DFT results

When an S atom (bonded to H and C, and to Ti of the surface; donating an H bond to O) of intact adsorbed BuSH on bare (101) surface of anatase TiO2 (adsorption density 0.86 nm⁻²) is calculated with r²SCAN on r²SCAN+rVV10 geometries, the net Bader charge of the sulfur atom in the ground state is -0.04 e, the final-state Bader charge of S, including the core-hole charge is -0.08 e and the adsorbate Bader electron gain in the core-hole state (overstates charge transfer) is 0.18.